Simulation summary

Compound, System, Theory, Remark, Thermochemical threshold energy at 0 K [eV]
the gas-phase ion-pair formation e⁻ + GaH(OMe)2 → GaH(OMe)⁺ + OCH3⁻ + e⁻, -, r²SCAN-D4//ωB97X-D3(BJ), not checked against measurements, 9.43
gas-phase dissociative electron attachment e⁻ + Si(OMe)3(OPh) → Si(OMe)2(OPh)⁻ + OCH3, -, PBE0-D3(BJ)//ωB97X-D3(BJ), not checked against measurements, 3.28
the gas-phase dissociative ionization e⁻ + SiCl4(NHMe2) → SiCl3(NHMe2)⁺ + Cl + 2 e⁻, -, ωB97M-V//ωB97X-D3(BJ), not checked against measurements, 9.18
the gas-phase dissociative electron attachment e⁻ + InH(NMe2)2 → InH(NMe2) + NMe2⁻, -, ωB97M-V//ωB97X-D3(BJ), not checked against measurements, 2.04
gas-phase EI fragmentation pathway RuOI + e⁻ → RuO + I⁺ + 2e⁻, -, PBE0-D3(BJ)//ωB97X-D3(BJ), "not checked against measurements; includes a large, rough spin-orbit shift; a ground state's spin is unsure", 12.91
the gas-phase dissociative ionization e⁻ + SiH2FI → SiH2I⁺ + F + 2 e⁻, -, r²SCAN-D4//ωB97X-D3(BJ), not checked against measurements, 14.03
gas-phase dissociative ionization e⁻ + SiMe4 → SiMe3⁺ + CH3 + 2 e⁻, -, CCSD(T)//ωB97X-D3(BJ), not checked against measurements, 10.19
Al(NH₂) + F⁻ channel of DEA to gaseous AlF(NH₂), -, B2GP-PLYP-D3(BJ)//ωB97X-D3(BJ), not checked against measurements, 1.59
gas-phase dissociative ionization e⁻ + Hf(MeCp)(NMe2)3 → Hf(NMe2)3⁺ + MeCp + 2 e⁻, -, r²SCAN-D4//ωB97X-D3(BJ), not checked against measurements, 9.29
gas-phase dissociative ionization e⁻ + Hf(MeCp) → Hf⁺ + MeCp + 2 e⁻, -, PBE0-D3(BJ)//ωB97X-D3(BJ), not checked against measurements; an atom's spin-orbit lowering may be too small, 10.79
BHBr + Br⁻ channel of DEA to gaseous BHBr₂, -, ωB97M-V//ωB97X-D3(BJ), not checked against measurements, 1.17
the gas-phase dissociative ionization e⁻ + CoBr(CO) → Co(CO) + Br⁺ + 2 e⁻, -, r²SCAN-D4//ωB97X-D3(BJ), not checked against measurements, 15.95
gas-phase EI fragmentation pathway GeFI + e⁻ → GeI + F⁺ + 2e⁻, -, r²SCAN-D4//ωB97X-D3(BJ), not checked against measurements, 22.80
the gas-phase dissociative electron attachment e⁻ + AuMe3 → AuMe2 + CH3⁻, -, PBE0-D3(BJ)//ωB97X-D3(BJ), not checked against measurements, 1.76
dissociative electron attachment to gas-phase GaCl(NH₂)₂ forming NH₂⁻ and GaCl(NH₂), -, r²SCAN-D4//ωB97X-D3(BJ), not checked against measurements, 2.99
reaction C₂F₅CN(g) + e⁻ → C₂F₅(g) + CN⁺(g) + 2e⁻, parent molecule: pentafluoropropionitrile, ωB97M-V//ωB97X-D3(BJ), -, 18.83
gas-phase ion-pair formation e⁻ + MoF5(NHMe) → MoF5⁻ + NHMe⁺ (rearranged) + e⁻, -, r²SCAN-D4//ωB97X-D3(BJ), not checked against measurements, 5.71
gas-phase dissociative ionization e⁻ + MoO2Cl(OMe) → MoO2(OMe)⁺ + Cl + 2 e⁻, -, PBE0-D3(BJ)//ωB97X-D3(BJ), not checked against measurements, 12.90
gas-phase dissociative ionization e⁻ + TiCl(OEt) → TiCl⁺ + OEt + 2 e⁻, -, PBE0-D3(BJ)//ωB97X-D3(BJ), not checked against measurements; a structure keeps a stray imaginary mode, 11.67
the gas-phase dissociative ionization e⁻ + CH2FCH=CH2 → allyl⁺ + F + 2 e⁻, "parent molecule: 3-fluoropropene, allyl: allyl radical", CCSD(T)//ωB97X-D3(BJ), -, 12.23
gas-phase dissociative ionization e⁻ + GaMe(vinyl) → Ga(vinyl) + CH3⁺ + 2 e⁻, -, B2GP-PLYP-D3(BJ)//ωB97X-D3(BJ), not checked against measurements, 11.13
"dissociative electron ionisation of an isolated Lu(OH)₃ molecule into Lu(OH)₂⁺, neutral OH and 2 outgoing electrons", -, r²SCAN-D4//ωB97X-D3(BJ), not checked against measurements, 11.11
gas-phase dissociative ionization e⁻ + MgH(OEt) → MgH + OEt⁺ (rearranged) + 2 e⁻, -, CCSD(T)//ωB97X-D3(BJ), not checked against measurements, 10.59
gas-phase dissociative electron attachment e⁻ + SiH3(NEtMe) → SiH3⁻ + NEtMe, -, ωB97M-V//ωB97X-D3(BJ), not checked against measurements, 2.36
the gas-phase dissociative electron attachment e⁻ + SiMe2(OMe)2 → SiMe2(OMe)⁻ + OCH3, -, ωB97M-V//ωB97X-D3(BJ), not checked against measurements, 4.19
the gas-phase dissociative ionization e⁻ + CF3CN → CF2CN + F⁺ + 2 e⁻, parent molecule: trifluoroacetonitrile, ωB97M-V//ωB97X-D3(BJ), -, 22.45
gas-phase dissociative ionization e⁻ + TaMeCl3 → TaMeCl2⁺ + Cl + 2 e⁻, -, B2GP-PLYP-D3(BJ)//ωB97X-D3(BJ), not checked against measurements, 11.75
the gas-phase ion-pair formation e⁻ + NbO(NH2)3 → Nb(NH2)3⁺ + O⁻ + e⁻, -, CCSD(T)//ωB97X-D3(BJ), not checked against measurements; some of this molecule's thresholds have a large triples correction; a structure keeps a stray imaginary mode, 12.43
the gas-phase dissociative electron attachment e⁻ + CHBr → CBr⁻ + H, -, r²SCAN-D4//ωB97X-D3(BJ), not checked against measurements; a ground state's spin is unsure, 1.79
gas-phase dissociative ionization e⁻ + ZnMe(OSiH3) → Zn(OSiH3)⁺ + CH3 + 2 e⁻, -, CCSD(T)//ωB97X-D3(BJ), not checked against measurements, 12.05
gas-phase dissociative electron attachment e⁻ + AlMe2(StBu) → AlMe(StBu) + CH3⁻, -, B2GP-PLYP-D3(BJ)//ωB97X-D3(BJ), not checked against measurements, 3.44
electron-induced heterolytic cleavage CH₂Cl → CHCl⁺ + H⁻ in the gas phase, -, CCSD(T)//ωB97X-D3(BJ), not checked against measurements, 12.73